First-principles data

| formula | symmetry | theory | remark | barrier for holes from GaAs by HSE06 at the most stable face [eV] |
|---|---|---|---|---|
| SrV2O5(021) surface | Pmmn | band alignment (HSE06, as a correction to r²SCAN+rVV10) | about 1.3 eV less on a face of like energy | 1.30 |